First-principles data

## LaNiRhIn₂ (P4/nmm, no. 129)
r2SCAN results
absorption cross section per unit volume of a small sphere in water from 400 to 700 nm: 21 μm²/μm³
absorption cross section per unit volume of a small sphere in water from 700 to 1350 nm: 6.0 μm²/μm³

## Ni2HfSi (P63/mmc)
r2SCAN results
absorption cross section per unit volume of a small sphere in water from 400 to 700 nm: 13 μm²/μm³
absorption cross section per unit volume of a small sphere in water from 700 to 1350 nm: 5.7 μm²/μm³

## YCu₆Au₆ (Immm, no. 71)
r2SCAN results
absorption cross section per unit volume of a small sphere in water from 400 to 700 nm: 22 μm²/μm³
absorption cross section per unit volume of a small sphere in water from 700 to 1350 nm: 2.8 μm²/μm³

## Ca₃Pd₂Sb₃ (Cmcm, no. 63)
r2SCAN results
absorption cross section per unit volume of a small sphere in water from 400 to 700 nm: 14 μm²/μm³
absorption cross section per unit volume of a small sphere in water from 700 to 1350 nm: 5.7 μm²/μm³

## Y₄RuRh (C2/c, no. 15)
r2SCAN results
absorption cross section per unit volume of a small sphere in water from 400 to 700 nm: 14 μm²/μm³
absorption cross section per unit volume of a small sphere in water from 700 to 1350 nm: 6.2 μm²/μm³

## CaLaIn (P6₃/mmc, no. 194)
r2SCAN results
absorption cross section per unit volume of a small sphere in water from 400 to 700 nm: 21 μm²/μm³
absorption cross section per unit volume of a small sphere in water from 700 to 1350 nm: 4.3 μm²/μm³

## Ba₂TiSe₃S (Immm, no. 71)
r²SCAN+rVV10 results
absorption cross section per unit volume of a small sphere in water from 400 to 700 nm: 21 μm²/μm³
absorption cross section per unit volume of a small sphere in water from 700 to 1350 nm: 3.0 μm²/μm³

## Ba₂Al₂Ge₂P (C2/m, no. 12)
r2SCAN results
absorption cross section per unit volume of a small sphere in water from 400 to 700 nm: 11 μm²/μm³
absorption cross section per unit volume of a small sphere in water from 700 to 1350 nm: 6.5 μm²/μm³

## NbAs (P-6m2, no. 187)
r2SCAN results
absorption cross section per unit volume of a small sphere in water from 400 to 700 nm: 10 μm²/μm³
absorption cross section per unit volume of a small sphere in water from 700 to 1350 nm: 3.1 μm²/μm³

## Y3Pt9GaB2 (P-3m1)
r2SCAN results
absorption cross section per unit volume of a small sphere in water from 400 to 700 nm: 15 μm²/μm³
absorption cross section per unit volume of a small sphere in water from 700 to 1350 nm: 3.7 μm²/μm³

## Sc₆PdCu₅ (Cmmm, no. 65)
r2SCAN results
absorption cross section per unit volume of a small sphere in water from 400 to 700 nm: 28 μm²/μm³
absorption cross section per unit volume of a small sphere in water from 700 to 1350 nm: 8.1 μm²/μm³

## TiFeCo₂Ir₂Ga₂ (P-4m2, no. 115)
r2SCAN results
absorption cross section per unit volume of a small sphere in water from 400 to 700 nm: 7.6 μm²/μm³
absorption cross section per unit volume of a small sphere in water from 700 to 1350 nm: 2.7 μm²/μm³

## Sc₂MgGa₉ (P4/mmm, no. 123)
r2SCAN results
absorption cross section per unit volume of a small sphere in water from 400 to 700 nm: 8.2 μm²/μm³
absorption cross section per unit volume of a small sphere in water from 700 to 1350 nm: 2.5 μm²/μm³

## Sr₂PtCuIn₄ (Amm2, no. 38)
r2SCAN results
absorption cross section per unit volume of a small sphere in water from 400 to 700 nm: 18 μm²/μm³
absorption cross section per unit volume of a small sphere in water from 700 to 1350 nm: 6.0 μm²/μm³

## Pt₉In₂Ga (P4/mmm, no. 123)
r2SCAN results
absorption cross section per unit volume of a small sphere in water from 400 to 700 nm: 11 μm²/μm³
absorption cross section per unit volume of a small sphere in water from 700 to 1350 nm: 3.8 μm²/μm³

## TmRhB₄ (Pbam, no. 55)
r2SCAN results
absorption cross section per unit volume of a small sphere in water from 400 to 700 nm: 12 μm²/μm³
absorption cross section per unit volume of a small sphere in water from 700 to 1350 nm: 6.1 μm²/μm³